Within ωB97X-D3(BJ), the vapor-phase ligand metathesis of SiH<sub>2</sub>I<sub>2</sub> with BCl<sub>3</sub> giving SiHClI<sub>2</sub> and BHCl<sub>2</sub> is found to have a Si-Cl distance (new bond in the first product) of 2.03 Å, a Si-Cl Mayer bond order (new bond in the first product) of 1.21, a Hirshfeld charge on the Si in the first product of 0.25 e, a B-H distance (new bond in the second product) of 1.19 Å, a B-H Mayer bond order (new bond in the second product) of 0.98 and a Hirshfeld charge on the B in the second product of 0.16 e.
Within harmonic transition-state theory on RPBE//rev-vdW-DF2, the reaction Rh(C2H4)2(Cp)* → Rh(C2H4)2* + (Cp)* on Rh(211) precovered with 7.9 NH per nm² (simulation cell of 1.78 nm² in the surface plane) (remark: any barrier to entering the layer is left out; may be too fast, as any rise to the separated fragments isn't counted) is found to have a log10 of the reaction probability per collision from the gas (300 °C, if the layer doesn't block it) of -35.3.
A substitutional manganese impurity at the germanium site (Mn<sub>Ge</sub>) in rutile GeO<sub>2</sub> in P4<sub>2</sub>/mnm, tetragonal (under the most favourable growth conditions for the dopant, Δμ_Mn = -4 eV and Δμ_Ge = -3.25 eV relative to the elemental phases) was studied in r2SCAN with HSE06 band edges (remark: not checked against measurements), where its formation energy with Fermi level at valence band top (charge 0) equals 0.05 eV, its formation energy with Fermi level at valence band top (charge -1) equals 3.25 eV and its formation energy with Fermi level in mid gap equals 0.05 eV.
Within LAK on r2SCAN geometries, SiGe:Zn (F-43m, [Zn] = 1.5×10²¹ cm⁻³, 6.25% of the Ge sublattice) (ordered alloy, periodically repeated neutral dopants, lattice constants fixed at the undoped r2SCAN values, no SOC) (remark: not checked against measurements) is found to have an energy of the conduction valley at L relative to the band edge (undoped host) of 0.451 eV and a change on doping in the energy of the conduction valley at L relative to the band edge of 0.037 eV.
The reaction Al-N + H2 → Al-H + H-N of one molecule with one Al-N bond in Al<sub>3</sub>O<sub>3</sub>N glass (reaction at Al having 1 Al–O and 3 Al–N bonds, cleaving a representative 1.89 Å bond to N that is 4-fold coordinated by Al at 82°, 88° and 114° to the cleaved bond) was studied in r2SCAN+rVV10 (remark: a learned potential made the glass; other bonds change too; rough, as the saddle's unstable mode wasn't resolved; the attacked bond doesn't fully break), where its zero-point correction to the transition-state energy (relative to the free gas and the empty glass) equals 0.15 eV.
acetylacetone (enol) adsorbed on bare tetragonal SrTiO3(001), SrO-ended (molecular adsorbate, areal density 0.83 nm⁻²) was studied in rev-vdW-DF2//r2SCAN+rVV10 (remark: the real surface's reconstruction is left out; at best metastable, as a reacted form is lower in r2SCAN+rVV10; a bond of the surface opens), where its adsorption energy (negative if bound) equals -1.65 eV.
A defect pair of a substitutional boron impurity at the magnesium site and a substitutional sodium impurity at the magnesium site (B<sub>Mg</sub>–Na<sub>Mg</sub>) in periclase (MgO) (charge +1, spin 1/2, about C1 symmetry, nucleus: B with 3 O at 1.38 to 1.41 Å and 3 Mg at 2.41 to 2.45 Å, part of the defect, 2.96 Å from the atom with the most spin) was studied in r2SCAN on HSE06 geometries (remark: in a test radical the isotropic part was over 25% off the all-electron value), where its isotropic ¹¹B hyperfine coupling a equals 0.02 MHz and its axial ¹¹B hyperfine coupling b (A∥ = a + 2b) equals 0.68 MHz.
An O atom (bonded to 3 In and 1 Ga; 2.29 Å from the defect) at an O vacancy with one H 2.8 Å away (charge -1; as H on metal; the missing O was bonded to 2 In and 2 Ga; the metals nearest to the vacant site are In at 1.8 Å, Ga at 1.9 Å, In at 2.2 Å, Ga at 2.5 Å and Ga at 3.6 Å) in indium gallium oxide (amorphous, 2 In per 1 Ga) was studied in LAK on r2SCAN geometries (remark: such values missed their lab check; a learned potential made the glass; metals trap two of the electrons, and in HSE06 such forms are almost never as stable as charge +1; includes a lasting rearrangement of the glass; the sign means little, as η is near 1), where its quadrupole coupling C_Q of ¹⁷O equals 3.74 MHz.
Within r2SCAN+rVV10 on rev-vdW-DF2 geometries, an ordered monolayer of the phosphonic acid C6H7O3P (R-PO(OH)2 → RPO3H* + ½ H2, R = phenyl) on adsorbate-free Nb(110) surface (coverage 5.21 molecules nm⁻², 2 per surface cell) (remark: not checked against measurements) is found to have a work function of the uncoated surface of 4.67 eV.
Within PBEsol on HSE06 geometries, interstitial Ru in 4H-SiC in P63mc (4H polytype, charge -1, spin 1/2, about C1 symmetry, nucleus: Si with 3 C at 1.85 to 1.96 Å and 1 Ru at 2.16 Å, 2.16 Å from the atom with the most spin) (remark: the isotropic part lacks core polarization) is found to have an isotropic ²⁹Si hyperfine coupling a of -37.9 MHz and an axial ²⁹Si hyperfine coupling b (A∥ = a + 2b) of -4.95 MHz.
Within r2SCAN+rVV10, a polar o-phase (Pca21) Hf<sub>0.5</sub>Zr<sub>0.5</sub>O<sub>2</sub> (101) film with 8 layers of metal ions and vacuum on both sides (polar axis: c, ordering: alternate Hf/Zr planes, surface substitution: O → 2 F, count on each face: 3 per 37 Å² cell) (remark: not checked against measurements; it may have no barrier to the lower form; only metastable) is found to have a change from the bulk in the spacing between cation layers 3 and 4 (counted from the polarization's positive face) of -3.9 %, a change from the bulk in the spacing between cation layers 4 and 5 (counted from the polarization's positive face) of 1.1 %, a change from the bulk in the spacing between cation layers 5 and 6 (counted from the polarization's positive face) of 4.9 % and a change from the bulk in the spacing between cation layers 6 and 7 (counted from the polarization's positive face) of 4.0 %.
Within PBE0-D3(BJ)//ωB97X-D3(BJ), the gas-phase formation of W(CH3O)Br4 and HBr from WBr5 and CH3OH by protonolysis (remark: the same calculation in ωB97M-V missed its lab check on transition metals' reaction enthalpies; strong spin-orbit coupling is left out) is found to have a reaction enthalpy at 298 K of -35.7 kJ/mol.